LiF (Fm-3m), cleavage along the (110) plane, cleavage across an interplanar gap of 1.41 Å, exposing Li and F atoms on each side
functional: DFT (r2SCAN)
traction (at a rigid opening of 0.55 Å): 15.3 GPa